We ran r2SCAN meta-GGA on Zr at the Σ17 (530)/[001] STGB of body-centered cubic Mo (one solute atom per 0.87 nm²) (remark: only its sign was checked against measurements) and found that its Rice-Wang ΔW_sep per solute, most favorable free-surface site on either side of the fracture (< 0 embrittling) is -0.55 eV and its change in work of separation per unit area (solute at its most stable site on either fracture surface) is -0.10 J m-2.
When Co at the Σ13 symmetric tilt grain boundary of fcc Cu with boundary plane (510) and tilt axis [001] (one solute atom per 0.98 nm²) is calculated with r2SCAN meta-GGA (remark: only its sign was checked against measurements), the change in Griffith work of interfacial separation per solute atom (Rice-Wang, negative if embrittling), solute kept at the site where cleavage finds it is 0.23 eV and the change in work of separation per area, solute retained at the site exposed by cleavage is 0.04 J m-2.